Simulation summary

orthorhombic Mn2NaCl5 [#63] | r2SCAN+U+rVV10 | mean atomic volume: 28.2 Å3/atom
MgPd3B [Cc] | DFT-r2SCAN | mean atomic volume: 13.9 Å3/atom
trigonal MoOF [#156] | r2SCAN+U+rVV10 | CBM effective mass: 3.50 m_0
monoclinic La2BaF8 [#12] | DFT-r2SCAN | La quadrupolar coupling magnitude: 36.8 MHz | highest zero-field quadrupole resonance frequency of the La nuclei: 7.89 MHz
KTlNiCl6 [P-31c] | DFT-HSE06 | largest sphere-integrated Ni moment magnitude: 1.70 μB
La3Fe2Sn7 [Cmmm] | DFT-r2SCAN | magnetic moment per atom: 0.00 μB per atom
ScTiCu4Al2 [I41/amd] | DFT-r2SCAN | absorptive part of the interband relative permittivity at 3 eV: 9.7 | absorptive part of the interband relative permittivity at 5 eV: 13
triclinic C15H15F3N2O2S [#2] | r2SCAN+rVV10 | avg. Bader vol. (C): 8.7 Å³ | avg. Bader vol. (H): 5.9 Å³ | avg. Bader vol. (O): 15.2 Å³ | avg. Bader vol. (N): 13.2 Å³ | avg. Bader vol. (S): 30.9 Å³ | avg. Bader vol. (F): 15.7 Å³